| compound | symmetry | case | method | result |
|---|---|---|---|---|
| Zr$_{4}$N | Pm-3m | - | DFT (PBEsol) | mean density of states in a window of roughly ±0.4 eV centred on E$_{F}$ 0.841 states/eV per atom |
| Nb$_{9}$Te$_{16}$Se$_{2}$ | Cm | distant pair | r2SCAN meta-GGA | mean density of states in a window of roughly ±0.4 eV centred on E$_{F}$ 0.431 states/eV per atom; energy change ΔE on forming the pair from isolated defects -0.094 eV |
| Cu$_{2}$Ag$_{5}$Co$_{7}$ | P3m1 | substitutional Ni impurity at the Co site (Ni$_\text{Co}$) (site 1 of 7), 14.3% Ni doping | HISS | mean density of states in a window of roughly ±0.4 eV centred on E$_{F}$ 0.273 states/eV per atom; DOS spin polarization near E$_{F}$ -16.99 %; net μ$_{spin}$ per cell 13.35 μB; maximum local spin moment 2.346 μB |
| Cu$_{9}$Ag$_{2}$Ca | C2/m | neutral O interstitial defect (O$_\text{i}$), supercell size: 36 atoms | DFT (PBEsol) | mean density of states in a window of roughly ±0.4 eV centred on E$_{F}$ 0.309 states/eV per atom |
| BiTiHf | Pnma | neutral Bi-on-Hf antisite defect (Bi$_\text{Hf}$), supercell size: 24 atoms | DFT (PBEsol) | mean density of states in a window of roughly ±0.4 eV centred on E$_{F}$ 0.826 states/eV per atom |
| CoNi2Cu | P4/mmm | neutral Ni-on-Co antisite, 32-atom cell | r2SCAN meta-GGA | mean density of states in a window of roughly ±0.4 eV centred on E$_{F}$ 0.824 states/eV per atom; DOS spin polarization near E$_{F}$ -64.32 %; net μ$_{spin}$ per cell 23.59 μB; maximum local spin moment 2.044 μB |
| FeCo4Pd3Pt2 | Pmmm | - | r2SCAN-L | mean density of states in a window of roughly ±0.4 eV centred on E$_{F}$ 0.948 states/eV per atom; DOS spin polarization near E$_{F}$ -65.52 %; maximum local spin moment 3.033 μB |
| Ir$_{3}$MoZr$_{4}$ | I4/mmm | neutral Zr vacancy (V$_\text{Zr}$), supercell size: 32 atoms | vdW-DF2 | mean density of states in a window of roughly ±0.4 eV centred on E$_{F}$ 0.489 states/eV per atom |
| GaPd$_{2}$LaMg | I-4m2 | - | r2SCAN+rVV10 | mean density of states in a window of roughly ±0.4 eV centred on E$_{F}$ 0.552 states/eV per atom |
| GaZn$_{4}$Au$_{3}$La$_{2}$ | P-4m2 | - | BLYP | mean density of states in a window of roughly ±0.4 eV centred on E$_{F}$ 0.638 states/eV per atom |
| Zr$_{4}$HfN$_{4}$ | I4/m | - | HSE06 hybrid DFT | mean density of states in a window of roughly ±0.4 eV centred on E$_{F}$ 0.340 states/eV per atom |
| Cu$_{2}$Y$_{2}$P$_{3}$ | P-1 | neutral P vacancy (V$_\text{P}$) (4-fold site), supercell size: 28 atoms | DFT (PBEsol) | mean density of states in a window of roughly ±0.4 eV centred on E$_{F}$ 0.229 states/eV per atom |
| Au$_{2}$Co$_{3}$Ta$_{2}$ | R-3m | neutral Au vacancy (V$_\text{Au}$), supercell size: 28 atoms | DFT (PBEsol) | mean density of states in a window of roughly ±0.4 eV centred on E$_{F}$ 0.810 states/eV per atom; net μ$_{spin}$ per cell 0.065 μB; maximum local spin moment 0.574 μB |
| Ru$_{2}$Mo$_{2}$CN | Pm | neutral Ru vacancy (V$_\text{Ru}$) (next to 1 C and 2 N), supercell size: 36 atoms | AM05 | mean density of states in a window of roughly ±0.4 eV centred on E$_{F}$ 0.637 states/eV per atom |
| L21 AlMn$_{2}$Ti | - | substitutional Sn impurity at the Al site (Sn$_\text{Al}$), 1/8 substitution | DFT (PBEsol) | mean density of states in a window of roughly ±0.4 eV centred on E$_{F}$ 0.728 states/eV per atom; DOS spin polarization near E$_{F}$ -77.18 %; net μ$_{spin}$ per cell 22.73 μB; maximum local spin moment 1.733 μB |
| SnInAu | P4$_{2}$/mmc | substitutional Al impurity at the Sn site (Al$_\text{Sn}$), 1/8 substitution | r2SCAN+SOC | mean density of states in a window of roughly ±0.4 eV centred on E$_{F}$ 0.334 states/eV per atom |